Calculated properties

(101) surface of α-cristobalite SiO2 with 4.9 Q³ silanols/nm², band of the symmetric C-H stretch of CH3 bonded to N (2 modes per cell) at the reacting site after the step O-H* + Mo(NtBu)2(NMe2)2 → O-Mo(NtBu)2(NMe2)* + HNMe2, simulation cell of 1.6 nm² | DFT-PBEsol (remark: not checked against measurements; the product may have lower forms) | IR band intensity per simulation cell (electric field along the surface normal) 21 km/mol
Si(001)-2×1 surface without adsorbates, band of the bend of SiH bonded to two Cl and Ge (the lower in wavenumber of 2 such; one mode per cell) at the reacting site after the step SiH2Cl2(g) → SiHCl2* + H* (at neighbouring atoms of two dimers in one row (bare Ge and bare Ge)), simulation cell of 2.4 nm² | DFT-PBEsol (remark: not checked against measurements; the product may have lower forms) | IR band intensity per simulation cell (electric field along the surface normal) 61 km/mol
AlN(10-10), with one NH2 on each top Al and one H on each top N, band of the skeletal bend at CH2 bonded to C and N (mixed with the antisymmetric Hf-N stretch of N bonded to two C and Hf; skeletal bend at N bonded to two C and Hf; one mode per cell) at the reacting site after the step N-H* + Hf(NEtMe)4 → N-Hf(NEtMe)3* + HNEtMe, 0.9 nm² cell | rev-vdW-DF2 (remark: not checked against measurements; the product may have lower forms) | IR band intensity per simulation cell (electric field along the surface normal) 1.9 km/mol
OH-covered monoclinic HfO2(-111) (2.3 terminal OH nm⁻², 2.3 bridging OH nm⁻²), band of the bend of OH bonded to two Hf and Mo (the lower in wavenumber of 2 such; one mode per cell) at the reacting site after the step Mo(CO)6 → Mo(CO)5* + CO, simulation cell of 1.3 nm² | rev-vdW-DF2 (remark: not checked against measurements; the product may have lower forms) | IR band intensity per simulation cell (electric field along the surface normal) 1.7 km/mol
β-Si3N4(0001) with 6.0 NH2 and 6.0 NH per nm², band of the symmetric N-H stretch of weakly hydrogen-bonded NH2 bonded to Si (9 modes per cell), 1.5 nm² cell | DFT-PBEsol (remark: not checked against measurements; rough, from few k-points) | infrared intensity per cell, sum of the two in-plane polarizations 2000 km/mol
hydroxylated α-Al2O3(0001) slab bearing 15.3 bridging OH per square nanometer of surface, band of the antisymmetric Mo-F stretch of F bonded to Mo (the lower in wavenumber of 2 such; 2 modes per cell) at the reacting site after the step O-MoF5* + H2O → O-MoF4(OH)* + HF (earlier: MoF6 binds at O-H and loses F as HF), simulation cell of 1.4 nm² | r2SCAN+rVV10 (remark: not checked against measurements; the product may have lower forms; less sure, as it couples to atoms that were held) | IR band intensity per simulation cell (electric field along the surface normal) 42 km/mol
OH/H-terminated Ge(100)-(2×1) (one of each per dimer, all OH on the same side of the dimer row), band of the skeletal bend at Ge bonded to three Ge and O (mixed with the Hf-O stretch of OH bonded to Ge and Hf; antisymmetric Hf-Cl stretch of Cl bonded to Hf; one mode per cell) at the reacting site after the step O-H* + HfCl4 → O-HfCl3* + HCl, simulation cell of 1.3 nm² | rev-vdW-DF2 (remark: not checked against measurements; the product may have lower forms) | IR band intensity per simulation cell (electric field along the surface normal) 2.9 km/mol